Computed values

r²SCAN+U shifted to the HSE06 gap run on MnY₂SbO₇ [Imma] finished: index of refraction for a-polarized light (589 nm) = 2.16, RI at 589 nm (along b) = 2.02, real part of the refractive index for E ∥ c at 589 nm = 2.06
r²SCAN+rVV10 shifted to the HSE06 gap run on CdK₂SbH [P2₁/m] finished: n (λ = 589 nm, E at 43° to a) = 2.64, refractive index at 589 nm at 25° to the c axis = 3.09, RI at 589 nm (along b) = 3.47
r²SCAN+rVV10 shifted to the HSE06 gap run on SnGaI₂Cl [Cmcm] finished: index of refraction for a-polarized light (589 nm) = 3.08, RI at 589 nm (along b) = 2.98, real part of the refractive index for E ∥ c at 589 nm = 2.65
r²SCAN shifted to the HSE06 gap run on silver bismuth sulfide (AgBiS₂) [R-3m] finished: n(E ⊥ c) at 589 nm = 5.28, real part of the refractive index for E ∥ c at 589 nm = 4.49
r²SCAN+U+rVV10 shifted to the HSE06 gap run on Na2MoBr6 [R-3] finished: n(E ⊥ c) at 589 nm = 2.07, real part of the refractive index for E ∥ c at 589 nm = 1.92
r²SCAN+U+rVV10 shifted to the HSE06 gap run on MnCa₂SrBr₈ [P2/m] finished: n (λ = 589 nm, E at 24° to a) = 1.83, refractive index at 589 nm at 23° to the c axis = 1.83, RI at 589 nm (along b) = 1.85
r²SCAN shifted to the HSE06 gap run on Al₂Si₂O₇ [C2/m] finished: refractive index at 589 nm at 30° to the c axis = 1.66, RI at 589 nm (along b) = 1.66, n (λ = 589 nm, E at 16° to a) = 1.70 [experiment: Al2Si2O7 (high-pressure phase): refractive index = 1.757 (at 589 nm, mean index, synthesised above about 100 kbar, possible OH content)]
r²SCAN shifted to the HSE06 gap run on Zn₂NaCsP₂ [P-3m1] finished: n(E ⊥ c) at 589 nm = 3.46, real part of the refractive index for E ∥ c at 589 nm = 2.70